According to r2SCAN with spin–orbit coupling, ordered Sr0.5Ca0.5SnTe2 (P2/m) has a 600 K intrinsic carrier concentration of 1.8e+14 cm⁻³ and a 900 K intrinsic carrier concentration of 2.1e+16 cm⁻³.

At the DFT (r2SCAN) level, Cu1 Mg1 O7 P2 (P-1) (calculated at 600 K) shows a lattice contribution to the thermal conductivity along a within one grain of size 100 nm of 2.3 W/mK, a b-axis κ_ph within one 100 nm crystallite of 2.6 W/mK and a lattice thermal conductivity along the c axis within a single 100 nm grain of 1.9 W/mK.